{"formula": "amorphous gallium zinc oxide (1:5 Ga:Zn) with one O replaced by Cl", "case": "at an O position whose bonds measured 1.82 and 1.84 Å to Ga and 1.98 Å to Zn before the defect was introduced", "xc": "DD-PBE0", "remark": "a learned potential made the glass; not checked against measurements; one site in one model", "Fermi level, counted upwards from the conduction band minimum, at which the ion takes two electrons and parts into a neutral O vacancy and a distant ion (charge +1) [eV]": -0.49}
{"formula": "O-site F dopant in a-InGaZnO4 (3 K/ps quench)", "case": "O position, pre-defect bond distances (Å): 1.88 (Ga), 2.02 (Zn), 2.10 (Zn), 2.29 (In)", "xc": "DD-PBE0", "remark": "a learned potential made the glass; not checked against measurements; one site in one model", "Fermi level, counted upwards from the conduction band minimum, at which the ion takes two electrons and parts into a neutral O vacancy and a distant ion (charge +1) [eV]": 0.50}